Task: estimate the r2SCAN+rVV10 result for atomic F adsorbed on GaAs(110), with one OH on each top Ga and one H on each top As (coverage 0.74 per nm²) (remark: a self-trapped state could be lower; the gap nearly closes, so it's sensitive to the cell and method; the surface is metastable, as it has a lower form; at best metastable, as a reacted form is lower in r2SCAN+rVV10; a bond of the surface opens).
Answer: net Bader charge on the adsorbate -0.76 e, vacuum level shift on adsorption 0.46 eV and magnitude of the adsorbate's Hirshfeld spin moment 0.00 μB

Task: estimate the rev-vdW-DF2 result for CN adsorbed on the Mo(321) surface.
Answer: net Bader charge on the adsorbate -1.45 e, work function change on adsorption (one adsorbate per 1.11 nm²) 0.09 eV and highest harmonic wavenumber of the adsorbate 1241 cm-1

Task: estimate the r2SCAN+rVV10 result for SiH4-adsorbed α-quartz SiO2 (0001) surface, 9.7 geminal silanol groups/nm² (non-dissociative adsorption, θ = 0.70 nm⁻²).
Answer: net Bader charge on the adsorbate 0.01 e and vacuum level shift on adsorption -0.03 eV

Task: estimate the rev-vdW-DF2 result for CH3CH2CH2 adspecies on the Si termination of CoSi2(111).
Answer: net Bader charge on the adsorbate -0.57 e, work function change on adsorption (one adsorbate per 1.12 nm²) -0.30 eV and highest harmonic wavenumber of the adsorbate 3006 cm-1

Task: estimate the r2SCAN+rVV10 result for CF4 on an amorphous Al2O3 film surface with [OH] = 7.2 nm⁻² (non-dissociative adsorption, θ = 0.90 nm⁻²) (remark: one small patch, and a learned potential made the glass; the surface is metastable, as it has a lower form; a bond of the surface opens).
Answer: net Bader charge on the adsorbate -0.03 e and vacuum level shift on adsorption 0.01 eV

Task: estimate the rev-vdW-DF2 result for Ti(N(CH3)2)Cl2 adsorbed on Si/Ti-terminated C54-TiSi2(131) (axes a < b < c).
Answer: net Bader charge on the adsorbate -0.17 e, work function change on adsorption (one adsorbate per 1.11 nm²) 0.04 eV and highest harmonic wavenumber of the adsorbate 2988 cm-1

Q: What does r2SCAN+rVV10 give for NH3 adsorbed on hydroxylated monoclinic ZrO2(001), with 7.5 bridging OH per nm² (coverage 0.93 per nm², intact)?
A: The net Bader charge on the adsorbate is 0.07 e and the vacuum level shift on adsorption is -0.57 eV.

Q: What does rev-vdW-DF2 give for AlI2 on Al/Co-terminated CoAl(110) (remark: a bond is so stretched that an adsorbate may be little more than its pieces; some starts fell apart, so it may be short-lived)?
A: The net Bader charge on the adsorbate is 0.40 e, the work function change on adsorption (one adsorbate per 0.91 nm²) is -0.04 eV and the highest harmonic wavenumber of the adsorbate is 448 cm-1.

Task: estimate the r2SCAN+rVV10 result for InMe3 adsorbed on a free monolayer of MoS2, with one top S in 16 missing (coverage 0.72 per nm², intact).
Answer: net Bader charge on the adsorbate -0.02 e and vacuum level shift on adsorption 0.11 eV

Q: What does r2SCAN+rVV10 give for RuO4 adsorbed on Si(100)-(2×1), with one Cl on each dimer atom (coverage 0.85 per nm², intact) (remark: at best metastable, as a reacted form is lower in r2SCAN+rVV10; a bond of the surface opens; some Bader basins are ill defined)?
A: The net Bader charge on the adsorbate is -1.66 e.

Q: What does r2SCAN+rVV10 give for NMe3 adsorbed on Ir(111), with a quarter layer of O in fcc hollows (2×2) (coverage 0.98 per nm², intact)?
A: The net Bader charge on the adsorbate is 0.25 e and the work function change on adsorption is -1.25 eV.

Q: What does rev-vdW-DF2 give for CH3OH(ads) on Ru(0001) precovered with cyclopentadienyl (Cp) groups at 1.9 per nm² (cell cross-section 1.59 nm^2)?
A: The net Bader charge on the adsorbate is -0.02 e, the work function change on adsorption is -0.24 eV and the highest harmonic wavenumber of the adsorbate is 3428 cm-1.

Task: estimate the r2SCAN+rVV10 result for AlMe3 adsorbed on hydroxylated monoclinic HfO2(-111), with 2.3 terminal OH and 2.3 bridging OH per nm² (non-dissociative adsorption, θ = 0.76 nm⁻²).
Answer: net Bader charge on the adsorbate 0.26 e and vacuum level shift on adsorption 0.15 eV

Task: estimate the r2SCAN+rVV10 result for EtSH adsorbed on hydroxylated anatase TiO2(001), with 4.7 terminal OH per nm² (non-dissociative adsorption, θ = 0.78 nm⁻²) (remark: the real surface's reconstruction is left out).
Answer: net Bader charge on the adsorbate 0.13 e and vacuum level shift on adsorption -0.47 eV

Task: estimate the rev-vdW-DF2 result for cyclo[C(CH2CH3)(SiCl)CHCHCHCH] adsorbed on Si-terminated IrSi(011) (axes b < a < c).
Answer: net Bader charge on the adsorbate -0.60 e, work function change on adsorption (one adsorbate per 1.57 nm²) -0.45 eV and highest harmonic wavenumber of the adsorbate 3106 cm-1

Q: What does rev-vdW-DF2 give for MoO2(NH2)Cl2 adsorbed on Mo/N-terminated β-Mo2N(001)?
A: The net Bader charge on the adsorbate is -1.62 e, the work function change on adsorption (one adsorbate per 1.08 nm²) is 1.33 eV and the highest harmonic wavenumber of the adsorbate is 3446 cm-1.

Task: estimate the rev-vdW-DF2 result for SiH2Br adsorbed on Si-terminated tetragonal WSi2(112).
Answer: net Bader charge on the adsorbate -0.08 e, work function change on adsorption (one adsorbate per 1.24 nm²) 0.12 eV and highest harmonic wavenumber of the adsorbate 2148 cm-1

Task: estimate the r2SCAN+rVV10 result for N2O on hydroxyl-covered wurtzite ZnO (10-10) with μ1-OH, bridging OH and H2O densities of 3.0, 3.0 and 3.0 nm⁻², respectively (non-dissociative adsorption, θ = 0.75 nm⁻²).
Answer: net Bader charge on the adsorbate -0.02 e and vacuum level shift on adsorption -0.02 eV

Task: estimate the r2SCAN+rVV10 result for CO2 adsorbed on Cl-terminated Ge(100)-(2×1) with one Cl per dimer atom (non-dissociative adsorption, θ = 0.78 nm⁻²).
Answer: net Bader charge on the adsorbate -0.05 e and vacuum level shift on adsorption 0.05 eV

Q: What does rev-vdW-DF2 give for SiCl2 on the Co/Si-terminated (100) surface of CoSi at an initial O coverage of 10.2 atoms nm⁻² (cell cross-section 1.17 nm^2) (remark: the surface itself rearranges; the layer rearranges into a lower form than its reference; the layer has a lower arrangement that the search missed; may include a further rebuilding of the surface)?
A: The net Bader charge on the adsorbate is 0.17 e, the work function change on adsorption is -0.01 eV and the highest harmonic wavenumber of the adsorbate is 522 cm-1.

Q: What does rev-vdW-DF2 give for BO adsorbed on CsCl-type RuSi(110) with Ru/Si termination?
A: The net Bader charge on the adsorbate is -0.30 e, the work function change on adsorption (one adsorbate per 0.97 nm²) is 0.47 eV and the highest harmonic wavenumber of the adsorbate is 1654 cm-1.

Task: estimate the r2SCAN+rVV10 result for CH4 adsorbed on hydroxylated hexagonal La2O3(0001), with 10.0 OH per nm² (coverage 0.83 per nm², intact) (remark: one of several forms of this termination; the surface is metastable, as it has a lower form).
Answer: net Bader charge on the adsorbate -0.01 e and vacuum level shift on adsorption 0.01 eV

Task: estimate the rev-vdW-DF2 result for Ti(C2H4)Cl3 adspecies on the Al termination of Al3Ti(110).
Answer: net Bader charge on the adsorbate -2.34 e, work function change on adsorption (one adsorbate per 1.4 nm²) 0.17 eV and highest harmonic wavenumber of the adsorbate 2989 cm-1

Task: estimate the rev-vdW-DF2 result for CH3C(CH)CH2 adsorbed on Si-terminated hexagonal MoSi2(10-11).
Answer: net Bader charge on the adsorbate -1.27 e, work function change on adsorption (one adsorbate per 1.07 nm²) -0.70 eV and highest harmonic wavenumber of the adsorbate 3023 cm-1

Task: estimate the rev-vdW-DF2 result for CH3NH adsorbed on the Cu(111) surface.
Answer: net Bader charge on the adsorbate -0.38 e, work function change on adsorption (one adsorbate per 0.9 nm²) -0.52 eV and highest harmonic wavenumber of the adsorbate 3345 cm-1

Q: What does rev-vdW-DF2 give for Cl(ads) on NbSi2(10-12) (Si termination, I precoverage 5.2 nm⁻²) (cell cross-section 1.53 nm^2)?
A: The net Bader charge on the adsorbate is -0.74 e, the work function change on adsorption is 0.13 eV and the highest harmonic wavenumber of the adsorbate is 295 cm-1.

Task: estimate the r2SCAN+rVV10 result for SiMe2(NMe2)2 adsorbed on Si0.5Ge0.5(100)-(2×1), with one H on each dimer atom (non-dissociative adsorption, θ = 0.82 nm⁻²) (remark: one random arrangement of the alloy).
Answer: net Bader charge on the adsorbate -0.01 e and vacuum level shift on adsorption -0.21 eV

Task: estimate the rev-vdW-DF2 result for CH2C(CH2)N on Ni/Si-terminated NiSi(111) with 13.0 preadsorbed Si atoms per nm² (cell cross-section 1.16 nm^2).
Answer: net Bader charge on the adsorbate -2.15 e, work function change on adsorption -0.19 eV and highest harmonic wavenumber of the adsorbate 3147 cm-1

Q: What does r2SCAN+rVV10 give for RuO4 precursor or reactant on an unpassivated cubic TaN (100) surface, distorted (non-dissociative adsorption, θ = 0.65 nm⁻²) (remark: partly dissociated, with a bond stretched by over 18%; the thin slab distorts; the surface is metastable, as it has a lower form; a bond of the surface opens)?
A: The net Bader charge on the adsorbate is -3.20 e, the work function change on adsorption is 0.95 eV and the magnitude of the adsorbate's Hirshfeld spin moment is 0.71 μB.

Q: What does rev-vdW-DF2 give for atomic H adsorbed on Al-terminated θ-CuAl2(001) precovered with 2.2 acac per nm² (1.83 nm² cell, acac: acetylacetonate) (remark: the layer has a lower arrangement that the search missed)?
A: The net Bader charge on the adsorbate is -0.82 e, the work function change on adsorption is -0.02 eV and the highest harmonic wavenumber of the adsorbate is 1801 cm-1.

Q: What does r2SCAN+rVV10 give for adsorbed NH2 on clean NiAl(110) (non-dissociative adsorption, θ = 1.08 nm⁻²)?
A: The net Bader charge on the adsorbate is -0.69 e, the work function change on adsorption is -0.49 eV and the magnitude of the adsorbate's Hirshfeld spin moment is 0.00 μB.

Task: estimate the rev-vdW-DF2 result for CN* on Si-terminated TiSi(210) (cell axes b < c < a).
Answer: net Bader charge on the adsorbate -1.60 e, work function change on adsorption (one adsorbate per 0.97 nm²) 0.16 eV and highest harmonic wavenumber of the adsorbate 1377 cm-1